Simulation summary

Compound & Symmetry & Case & Theory & Spectral width of the emission at T = 300 K (h⁺ capture, initial q = 0) [eV] \\
\hline
Cu6Zn3Sn3Se4S8 & Cm & Sb on Sn's site, site 2a at 0.0 0 0.51 & r2SCAN with HSE06 band edges & 0.19 \\